1. cubic AlIr (space group Pm-3m, #221), free-standing (100) nanofilm (thickness 0.45 nm), 3-layer slab, Al-terminated on both sides: PBEsol on rescaled r2SCAN geometries (remark: this method missed its lab check on elements' work functions) work function 4.39 eV
2. amorphous In-Zn mixed oxide with a molar In-to-Zn ratio of 1:3, Zn atom (bonded to 4 O; 2.61 Å from the defect) at interstitial H (charge -1; as a hydroxyl; nearest metals Zn at 2.0 Å, Zn at 2.2 Å, Zn at 2.6 Å, In at 2.6 Å and Zn at 2.7 Å): LAK on r2SCAN geometries (remark: such values missed their lab check; a learned potential made the glass; it may ionize in a larger cell; metals trap two of the electrons, and in HSE06 such forms are almost never as stable as charge +1) quadrupole coupling C_Q of ⁶⁷Zn 27.6 MHz
3. bare Mo(110), C atom (in C6H6N; bonded to H and 2 C, and to Mo of the surface; C-C 1.43 to 1.46 Å, C-surface Mo 2.25 Å; one of 2 alike) of the adsorbed product of the step aniline → NHPh* + H* (aniline dissociates at a bond to H), coverage 0.89 per nm²: RPBE ΔSCF on r2SCAN+rVV10 geometries (remark: its lab check passed, but had no case like this; the product may have lower forms) core-level C 1s binding energy (from the Fermi level, calibrated to one measured line) 283.96 eV
4. InGaZnO4 in a low-density amorphous state at 4.75 g/cm³, O atom (bonded to 2 In, 1 Ga and 1 Zn; 3.03 Å from the defect) at an O vacancy (charge 0; the missing O was bonded to 1 In and 3 Zn; nearest metals Zn at 1.6 Å, In at 1.6 Å, Zn at 2.3 Å, Zn at 3.0 Å and Zn at 3.1 Å): LAK on r2SCAN geometries (remark: such values missed their lab check; a learned potential made the glass; includes a lasting rearrangement of the glass) quadrupole coupling C_Q of ¹⁷O 3.40 MHz
5. amorphous In-Ga-Zn oxide (In:Ga:Zn = 5:1:6), O atom (neighbours Ga at 1.80 Å (which has 3 O), Zn at 2.08 Å (5 O), Zn at 2.13 Å (4 O); 2.07 Å from the defect) at an O vacancy (charge +1; the missing O was bonded to 1 In, 1 Ga and 2 Zn; nearest metals Ga at 1.6 Å, In at 2.1 Å, Zn at 2.2 Å, Zn at 2.9 Å and Zn at 2.9 Å): HSE06 on r2SCAN geometries (remark: not checked against measurements; a learned potential made the glass; it may ionize in a larger cell; this form is never the stable one in HSE06) isotropic ¹⁷O hyperfine coupling -42.4 MHz, principal ¹⁷O hyperfine value (smallest in size) -25.6 MHz, principal ¹⁷O hyperfine value (middle in size) -26.2 MHz, principal ¹⁷O hyperfine value (largest in size) -75.5 MHz
6. OH/NH-covered β-Si3N4(0001), with 6.0 OH nm⁻² and 6.0 NH nm⁻², tricarbonyl(trimethylenemethane)ruthenium adsorbed on a full inhibitor layer of bis(dimethylamino)dimethylsilane (bound by SiMe2(NMe2)2 + H* → SiC4H12N* + C2H7N; 2.0 per nm²), lateral cell area: 1.50 nm²: r2SCAN+rVV10 (remark: the slab has a lower form) shortest distance from the molecule's O to the surface's O 2.89 Å, height of the precursor's Ru above the undisturbed layer's top heavy atom 2.8 Å, net Bader charge of the adsorbed molecule -0.02 e
7. h-BN (space group P63/mmc), Mo on B's site: r2SCAN+rVV10 with HSE06 band edges (remark: a charge may not be stable) lowest stable charge -2 e
8. C substitutional at the Se site of freestanding single-layer 2H-WSe2: rev-vdW-DF2 (remark: such values missed their lab check) transition level above valence band (0/-1) 1.08 eV, transition level below conduction band (0/-1) 0.52 eV, transition level relative to the vacuum level (0/-1) -4.23 eV, transition level above valence band (-1/-2) 2.04 eV, transition level below conduction band (-1/-2) -0.45 eV, transition level relative to the vacuum level (-1/-2) -3.27 eV